Calculated properties

CaAl2PtPb (#42); r2SCAN+SOC; DOS near EF (about ±0.4 eV): 0.324 states/eV per atom
LiCuGa2Se4 (#82), -0.75% uniaxial strain along [110]; DFT (PBEsol); lowest Γ-point phonon frequency excluding acoustic modes (imaginary reported as negative): 62.81 1/cm